Ge2Si [I4/mmm] by PET-OMAD-S (machine-learned potential) → relative energy E<sub>rel</sub> (reference: C2/m structure) 328.2 meV atom⁻¹
rutile NbO<sub>2</sub> by PBE (remark: doubtful: it includes the strain energy of another functional's geometry) → relative energy E<sub>rel</sub> (reference: C2/m structure) 11.93 meV atom⁻¹
tetragonal TiNbN<sub>2</sub> [P4/mmm] by PBE (remark: doubtful: it includes the strain energy of another functional's geometry) → relative energy E<sub>rel</sub> (reference: C2/m structure) 9.72 meV atom⁻¹
bcc Bi by PBEsol (remark: doubtful: it includes the strain energy of another functional's geometry) → relative energy E<sub>rel</sub> (reference: C2/m structure) 52.67 meV atom⁻¹
orthorhombic ZrO<sub>2</sub> [Pnma] by r2SCAN (remark: doubtful: it includes the strain energy of another functional's geometry) → relative energy E<sub>rel</sub> (reference: C2/m structure) 130.2 meV atom⁻¹
PdNi [Pm-3m] by LDA (remark: doubtful: it includes the strain energy of another functional's geometry) → relative energy E<sub>rel</sub> (reference: C2/m structure) 53.02 meV atom⁻¹
cubic Se [Pm-3m] by PBE+D3(BJ) (remark: doubtful) → relative energy E<sub>rel</sub> (reference: C2/m structure) 2.58 meV atom⁻¹
tetragonal Ta<sub>2</sub>S<sub>5</sub> [I4/mmm] by rSCAN (remark: doubtful: it includes the strain energy of another functional's geometry) → relative energy E<sub>rel</sub> (reference: C2/m structure) 188.1 meV atom⁻¹